TaAl10 (Fd-3m)
functional: r2SCAN
plasma frequency: 2.60 eV
rms Fermi velocity: 3.47 ×10⁵ m/s
resistivity times mean free path: 29.1 ×10⁻¹⁶ Ω m²

Ba3Au2In4 (C2/m)
functional: r2SCAN
plasma frequency: 2.62 eV
rms Fermi velocity: 3.46 ×10⁵ m/s
resistivity times mean free path: 28.5 ×10⁻¹⁶ Ω m²
lowest plasma frequency: 1.99 eV
highest plasma frequency: 3.40 eV
resistivity times mean free path along best axis: 17.8 ×10⁻¹⁶ Ω m²

Sc2RuZnC (P4/mmm)
functional: r2SCAN
plasma frequency: 3.41 eV
rms Fermi velocity: 5.41 ×10⁵ m/s
resistivity times mean free path: 23.6 ×10⁻¹⁶ Ω m²
lowest plasma frequency: 3.34 eV
highest plasma frequency: 3.45 eV
resistivity times mean free path along best axis: 23.1 ×10⁻¹⁶ Ω m²

Sc5Ge3S (P6_3/mcm)
functional: r2SCAN
plasma frequency: 1.71 eV
rms Fermi velocity: 1.88 ×10⁵ m/s
resistivity times mean free path: 35.0 ×10⁻¹⁶ Ω m²
lowest plasma frequency: 1.69 eV
highest plasma frequency: 1.75 eV
resistivity times mean free path along best axis: 28.5 ×10⁻¹⁶ Ω m²